{"formula": "Kurrol's salt (sodium metaphosphate)", "sg": "#14", "xc": "r²SCAN", "net magnetization [μB/atom]": 0.0}
{"formula": "Mg2ZnO3", "sg": "P-3m1", "xc": "perturbation theory (r2SCAN)", "ε∞ used in AMSET": 3.5}
{"formula": "stannite Cu2CdSiTe4", "sg": "I-42m", "xc": "HSE06", "theoretical minimum vertical gap between the valence and conduction bands [eV]": 1.33}
{"formula": "half-Heusler ScPtSb", "xc": "HSE06", "HSE06 BTE lattice thermal conductivity κL in the best-conducting direction at 300 K [W/m·K]": 13.94}